{"compound": "Ti2RhCo5 intermetallic", "space_group": "I4/mmm", "system": "neutral rhodium vacancy defect, 32-site supercell, all Δμ = 0 relative to the elemental phases", "method": "MACE-MPA-0 (machine-learned potential)", "energy of formation [eV]": 2.27}
{"compound": "AlB2-type YSi2", "system": "silver atom occupying an yttrium lattice site, 1/8 substitution", "method": "rMS-RPBEl", "N(E) within ~0.4 eV of EF [states/eV per atom]": 0.467}
{"compound": "Nb2WGe6", "space_group": "C222", "method": "hybrid DFT (HSE06)", "K0 [GPa]": 174}
{"compound": "Mg5Zn intermetallic", "space_group": "P4/mmm", "method": "r2SCAN-L", "computed electronic band gap [eV]": 0.00}
{"compound": "AlGaNSb (010) surface", "space_group": "Cc", "system": "7.5 Å slab", "method": "hybrid DFT (HSE06)", "computed electronic band gap [eV]": 1.17}
{"compound": "strontium gold phosphide (SrAuP)", "space_group": "I41md", "system": "(100) slab, 4.3 Å slab", "method": "hybrid DFT (HSE06)", "computed direct band gap [eV]": 0.716}
{"compound": "AlZnVTi3C2", "space_group": "Cm", "method": "DFT (PBEsol)", "computed electronic band gap [eV]": 0.00}
{"compound": "orthorhombic FeSi2", "system": "nickel atom occupying a silicon lattice site (site 2 of 2), 1/16 substitution", "method": "DFT (PBEsol)", "remark": "doubtful: the moment doesn't fit the electron count, so bands are partly filled on this k-mesh", "total spin moment per cell [Bohr magnetons]": 1.574, "maximum local spin moment [Bohr magnetons]": 0.540}